PbFe2(AsO4)2(OH)2 (No. 9); r²SCAN+U; shear modulus: 46 GPa; modulus of elasticity in tension: 120 GPa
Cu3Si (No. 194); DFT-r2SCAN; shear modulus: 64 GPa; modulus of elasticity in tension: 169 GPa
Hf4CO (No. 14); DFT-PBEsol; shear modulus: 106 GPa; modulus of elasticity in tension: 265 GPa
LiSrHf7O16 (P1); DFT-PBEsol; shear modulus: 75 GPa; modulus of elasticity in tension: 195 GPa